DFT results

PET-MAD-S 1.6 (machine-learned potential) run on Mg3Au2In in P4/mmm finished: bulk modulus = 63 GPa
PET-OMAD-S (machine-learned potential) run on Sr4RhAg in No. 15 finished: lowest optical phonon at the zone centre (negative if imaginary) = 29.73 cm⁻¹
PBEsol run on NaCl-type RaO, Cs at the Ra position, 1 in 16 (remark: doubtful: the moment doesn't fit the electron count, so bands are partly filled on this k-mesh) finished: calculated widest gap near the Fermi level = 1.785 eV, calculated gap between filled and empty levels = 0.000 eV
r²SCAN run on Hf2Zr2N3 in C2/m, (110) surface, 9.2 Å film finished: surface energy = 2.4 J/m²
r²SCAN+rVV10 run on Bi2Sb2SeTe5 in No. 12, Mn at the Bi position, 1 in 6 (remark: doubtful: the moment doesn't fit the electron count, so bands are partly filled on this k-mesh) finished: net spin moment of the cell = 4.222 μB, largest spin moment on one atom = 4.345 μB
DD-r²SCANH run on Pb3SnSSe3 in No. 1, neutral Se on the Sn site, 32-atom cell (remark: doubtful: the cells may differ in a second way, such as a distortion that only some of them made, so their differences needn't come from the stated change) finished: calculated widest gap near the Fermi level = 0.724 eV, calculated gap between filled and empty levels = 0.724 eV
r²SCAN run on AcHgO6I in No. 149, neutral interstitial H atom, 27-atom cell finished: largest shift of a host atom = 0.702 Å
PBEsol run on V2W3N5 in No. 187, Nb at the vanadium position, 1 in 8 (remark: doubtful: the cell may not be fully relaxed) finished: substitution energy = 0.3 eV
vdW-DF-cx run on gamma TiAl, Ag at the Al position, 1 in 16 finished: density of states within about 0.4 eV of the Fermi level = 0.913 states/eV per atom
r²SCAN+D3(BJ) run on Hf2TiSnS8 in No. 156, neutral Ti on the Hf site (site 1 of 2), 36-atom cell finished: mean outward shift of the defect site's first shell of neighbours = -0.078 Å, largest shift of a host atom = 0.080 Å
BEEF-vdW run on In2PBi in No. 122, neutral P-site vacancy, 32-atom cell, from the pure elements (remark: doubtful: it includes the strain energy of another functional's geometry) finished: formation energy = 1.3 eV
PET-OMat-S (machine-learned potential) run on HfTa2NbN4 in P3m1 finished: bulk modulus = 323 GPa